Calculated properties

LDA (VWN) predicts that ZrSeTe [P6_3mc, No. 186] has a N(E) within ~0.2 eV of E_F of 0.258 states/eV per atom.
revTPSS gives RuCu [Pm-3m, No. 221] (remark: doubtful: it includes the strain energy of another functional's geometry) a formation enthalpy of 0.46 eV/atom.
DFT-HSE06 gives ordered HfTe0.25Se0.75 [P1, No. 1] (remark: doubtful: it includes the strain energy of another functional's geometry) a ΔE relative to the C2 configuration of -7.324 meV/atom.
vdW-DF predicts that LaZn4 [Cmcm, No. 63] (+1.8% shear strain between [001] and [100]) has a calculated bandgap energy of 0.00 eV.
HSE03 gives CoCrH6 [R-3, No. 148] a magnetic moment per atom of 0.38 Bohr magnetons per atom.
DFT-PBEsol gives CaHfN2 [I4_1/amd, No. 141] an optical transition energy (median) of 3.444 eV.
DFT-HSE06 predicts that Rh2AgGe [P4/mmm] (P4/mmm order with 33% unlike pairs) (remark: doubtful: it includes the strain energy of another functional's geometry) has a ΔE relative to the Fm-3m configuration of -106.7 meV/atom.
PBEsol+SOC predicts that Sr2UCu2S5 [C2/m] has a magnetic moment per atom of 0.17 Bohr magnetons per atom.
DFT-r2SCAN gives ordered Sc2Te0.25Se0.75 [I4mm, No. 107] a ρ_calc of 4.314 g/cc, a mean nearest-neighbor separation of 2.769 Å, a cell length a of 5.444 Å, a unit-cell parameter c of 18.81 Å and an average Se-site bond length (6 nearest neighbors) of 2.841 Å.
revTPSS predicts that IrRu7 [Fm-3m, No. 225] (remark: doubtful: it includes the strain energy of another functional's geometry) has a formation enthalpy of 0.07 eV/atom.
r²SCAN+SOC predicts that NbPt2 [Fd-3m, No. 227] has a N(E) within ~0.2 eV of E_F of 1.193 states/eV per atom.
PET-MAD-S 1.6 (machine-learned potential) gives Sr2RuAuZn6 [C2/m, No. 12] (remark: doubtful) a formation enthalpy of -0.25 eV/atom.
PET-OMAD-S (machine-learned potential) gives Cu3AgGa5 [I-4m2, No. 119] (remark: without LO-TO splitting) a highest Γ-point phonon frequency of 232 1/cm.
HISS predicts that TaAu3 [Pmmn, No. 59] has a N(E) within ~0.2 eV of E_F of 0.230 states/eV per atom.
revTPSS predicts that WGaCl6 [F-43m, No. 216] has a calculated bandgap energy of 0.00 eV.
rVV10 predicts that C6H5NO3 [P21/m] (at 2 GPa) has a directionally averaged hole effective mass (harmonic mean) of 1.965 m₀.